When In on Si's site next to interstitial O in diamond cubic Si in Fd-3m (charge 0, spin 1/2, about Cs symmetry, nucleus: O with 2 Si at 1.62 to 1.64 Å, part of the defect, 1.62 Å from the atom with the most spin) is calculated with r2SCAN on HSE06 geometries, the electric quadrupole interaction constant eQV_zz/h of O-17 is -4.92 MHz and the spin-up minus spin-down electron count in the atom's Voronoi cell is 0.049 electrons.
We ran r2SCAN on HSE06 geometries on tantalum at the hafnium position (Ta$_{\mathrm{Hf}}$) in monoclinic HfO$_{2}$ in P2$_{1}$/c, no. 14 (charge 0, spin 1/2, about C1 symmetry, nucleus: O with 2 Hf at 2.04 to 2.14 Å and 1 Ta at 2.05 Å, 2.05 Å from the atom with the most spin) (remark: the sign means little, as η is near 1) and found that its electric quadrupole interaction constant eQV_zz/h of O-17 is -1.33 MHz.
We ran r2SCAN on HSE06 geometries on an oxygen vacancy (V$_{\mathrm{O}}$) in rutile TiO$_{2}$ (charge 0, spin 1, about C1 symmetry, nucleus: O with 3 Ti at 1.87 to 2.00 Å, 4.04 Å from the atom with the most spin) (remark: the sign means little, as η is near 1) and found that its electric quadrupole interaction constant eQV_zz/h of O-17 is -1.21 MHz.
When gallium at the hafnium position (Ga$_{\mathrm{Hf}}$) in HfZrO$_{4}$ in Pc, no. 7 (polar orthorhombic phase, Hf and Zr in alternate (001) planes, charge 0, spin 1/2, about C1 symmetry, nucleus: O with 1 Ga at 2.03 Å, 1 Hf at 2.36 Å and 1 Zr at 2.36 Å, with the most spin) is calculated with r2SCAN on HSE06 geometries (remark: a lower, rearranged state exists), the electric quadrupole interaction constant eQV_zz/h of O-17 is -11.3 MHz and the spin-up minus spin-down electron count in the atom's Voronoi cell is 0.738 electrons.
When the nitrogen-magnesium pair (N$_{\mathrm{O}}$–Mg$_{\mathrm{Si}}$) in α-quartz SiO$_{2}$ (charge 0, spin 1/2, about C1 symmetry, nucleus: O with 1 Si at 1.56 Å and 1 Mg at 1.85 Å, 2.85 Å from the atom with the most spin) is calculated with r2SCAN on HSE06 geometries, the electric quadrupole interaction constant eQV_zz/h of O-17 is -2.16 MHz and the spin-up minus spin-down electron count in the atom's Voronoi cell is 0.021 electrons.
When osmium at the gallium position (Os$_{\mathrm{Ga}}$) in InGaZnO$_{4}$ in P2/m, no. 10 (Ga and Zn ordered in rows, charge +2, spin 1/2, about Cs symmetry, nucleus: O with 1 Ga at 1.93 Å, 2 Zn at 2.05 Å and 1 Os at 2.06 Å, 2.06 Å from the atom with the most spin) is calculated with r2SCAN on HSE06 geometries, the electric quadrupole interaction constant eQV_zz/h of O-17 is -2.07 MHz and the spin-up minus spin-down electron count in the atom's Voronoi cell is 0.024 electrons.
We ran r2SCAN on HSE06 geometries on the hydrogen-silicon pair (H$_{\mathrm{i}}$–Si$_{\mathrm{Al}}$) in α-Al$_{2}$O$_{3}$ in R$\bar{3}$c, no. 167 (charge +1, spin 1/2, about C1 symmetry, nucleus: O with 1 Si at 1.84 Å, 3 Al at 1.91 to 2.01 Å and 1 H at 2.06 Å, 2.06 Å from the atom with the most spin) (remark: this charge is never the stable one; the sign means little, as η is near 1) and found that its electric quadrupole interaction constant eQV_zz/h of O-17 is 2.90 MHz.
We ran r2SCAN on HSE06 geometries on carbon at the lanthanum position (C$_{\mathrm{La}}$) in hexagonal La$_{2}$O$_{3}$ in P$\bar{3}$m1, no. 164 (charge +3, spin 1, about C1 symmetry, nucleus: O with 1 C at 1.28 Å and 3 La at 2.67 to 3.18 Å, 3.13 Å from the atom with the most spin) (remark: a lower, rearranged state exists; not fully relaxed; the sign means little, as η is near 1) and found that its electric quadrupole interaction constant eQV_zz/h of O-17 is 6.59 MHz.